First-principles data

Q: What does DFT-PBE give for the (210) facet of LaPtZn in #62?
A: The hydrogen adatom adsorption energy E_ad at the PBE level is -0.30 eV.

Q: What does DFT-r2SCAN give for Er2FeSi2 in C2/m?
A: The formation enthalpy is -0.72 eV atom⁻¹.

Task: estimate the DFT-PBE result for the Si(O)–Si dimer terminated by H3CO on the left and OH on the right.
Answer: combined strain and steric hindrance energy 0.86 eV per dimer and ionization energy (IE) 4.05 eV

Task: estimate the DFT-PBE result for Al_(1−x)Y_x (x = 0.155%) with 120 nm crystallites and Σ5(310) grain boundaries.
Answer: segregation energy E_seg -1.41 eV

Q: What does our DFT code (r2SCAN) give for MoS2, doped with 10^19.4 cm⁻³ Nb, grown at 1100 °C with anion share 0.9?
A: The log10 of the hole concentration in cm⁻³ is 18.90, the acceptor binding energy is 0.0980 eV, the log₁₀(solubility/cm⁻³) is 20.89 and the supersaturation (μ − μ_sat) is -0.954 eV.

Task: estimate the DFT code (PBEsol) result for C: diamond with 1 C and 3 H added, in charge state +1, structure eecf07.
Answer: energy referenced to the starting point -0.14 eV

Task: estimate the DFT-r2SCAN result for BeB2S4 in I-4.
Answer: theoretical density 2.66 g/cc and E_coh per atom 4.67 eV atom⁻¹

Task: estimate the DFT-r2SCAN result for the (0001) facet of Ni3Sb2Se2 in #164 (treated as non-magnetic).
Answer: surface energy σ 0.12 J/m²

Task: estimate the r2SCAN+rVV10 result for K3NbS4 in #62.
Answer: mean atomic volume 28.6 Å³ per atom

Q: What does DFT-r2SCAN give for RhSbSm in #62 (remark: 4f moments left out)?
A: The total magnetic moment per atom is 0.00 μ_B/atom.

Task: estimate the VASP (PBE, rigid bands) result for CH3|Si2|Cl at +1.5% strain with 23×10¹² electrons per cm².
Answer: voltage on the gate 3.58 V and gate-stack CET 1.63 nm

Q: What does r2SCAN+rVV10 give for the (001) facet of GeRhTe in #61?
A: The surface energy σ is 0.97 J/m².

Q: What does DFT-r2SCAN give for B7Na3O12 in #220?
A: The formation enthalpy is -2.47 eV atom⁻¹.

Task: estimate the rev-vdW-DF2 result for La2SbI2 in P-3m1.
Answer: theoretical density 5.58 g/cc, energy relative to competing phases -27 meV/atom and N(E_F) 0.41 per eV per atom

Task: estimate the a learned potential, on slabs that it relaxed and DFT didn't result for rock-salt ScSb in Fm-3m.
Answer: ⟨γ⟩_Wulff (MLIP-relaxed slabs, not DFT-relaxed) 0.75 J/m², area fraction of the dominant facet family in the Wulff shape (MLIP-relaxed slabs, no DFT relaxation) 100 %, flatness of the Wulff construction from slabs optimized with a machine-learned interatomic potential and not with DFT 1, elongation of the Wulff construction from slabs optimized with a machine learning interatomic potential but not with DFT 1 and Wulff shape sphericity (MLIP-relaxed slabs, no DFT relaxation) 0.81

Q: What does DFT-r2SCAN give for the (331) facet of LiPbPtY in #216 (remark: may be polar)?
A: The surface energy σ is 0.96 J/m².